Computed values

[r2SCAN+rVV10] triclinic Au₃P₃Ru [P1]: formation energy = -0.27 eV atom⁻¹
[r2SCAN+rVV10] tetragonal Cm₄CN [P4₁22]: formation energy = -0.64 eV atom⁻¹
[r2SCAN+rVV10] YRu3P4 [P21/m], no spin: crystal density = 7.01 g/cm^3, cohesive energy E_c = 5.71 eV atom⁻¹, density of states at the Fermi level = 0.325 per eV per atom
[r2SCAN+U] rhombohedral Fe₆Ni₃O₁₅Te [R3c]: bulk modulus B_0 = 200 GPa
[r2SCAN+U] orthorhombic IrNi₃O₅ [Pmn2₁]: V/N = 9.7 Å³/atom
[r2SCAN+U] monoclinic Fe₁₁O₁₆ [P2/m]: bulk modulus B_0 = 151 GPa
[r2SCAN+rVV10] orthorhombic AuCsPb₃Rb₂Sn [Pmn2₁], (100)-oriented surface: specific surface energy = 0.29 J/m²
[DFT (r2SCAN)] trigonal Pd₃TiZn₂ [P3̄m1]: formation energy = -0.56 eV atom⁻¹
[DFT (r2SCAN)] trigonal Mg₁₂Pb₇Sr₂ [P3̄]: crystal density = 5.71 g/cm^3, E_hull (compound itself excluded from the hull) = 12 meV per atom, cohesive energy E_c = 2.37 eV atom⁻¹, density of states at the Fermi level = 0.17 per eV per atom
[DFT (r2SCAN)] tetragonal Al₆CoFe₃ [P4/mmm]: bulk modulus B_0 = 129 GPa
[DFT (r2SCAN)] tetragonal AlN₃Ti₂ [I4/mmm]: V/N = 9.1 Å³/atom
[r2SCAN+U] orthorhombic Cu₂O₄PdSr [Ama2]: theoretical smallest direct band-gap energy E_g,dir = 0.76 eV
[DFT (r2SCAN)] La3NiInS7 [P63] (remark: the magnetic order is undecided): largest atomic magnetic moment = 1.42 Bohr magnetons, μ_0M = 0.08 T, energy gain of the FM state over the most stable alternative spin configuration = 0.0 meV per magnetic atom
[DFT (r2SCAN)] orthorhombic La₂O₅SrZn [Pna2₁]: net magnetization = 0.00 μB/atom
[PET-MAD, harmonic, on a structure that the potential relaxed and DFT didn't] monoclinic N₃SnSr₂Y [P2₁/m]: lowest Γ-point optical phonon frequency from a machine-learned potential (negative if imaginary) = 78 1/cm, highest zone-centre mode wavenumber from an ML force field neglecting LO/TO splitting = 595 1/cm, phonon ω_min over cell-doubling q (ML potential, < 0 if imaginary) = 32 1/cm, largest imaginary phonon frequency from a machine-learning potential (given as negative, 0 if none) = 0 1/cm, phonon ω_max (MLIP) = 595 1/cm, ⟨ω_ph⟩ (ML potential) = 249 1/cm
[DFT (r2SCAN)] SC16 gallium(III) arsenide, (210)-oriented surface: specific surface energy = 0.66 J/m²; vs experimental value: GaAs (zinc-blende, F-43m): surface energy = 0.86 J/m² ((110) face)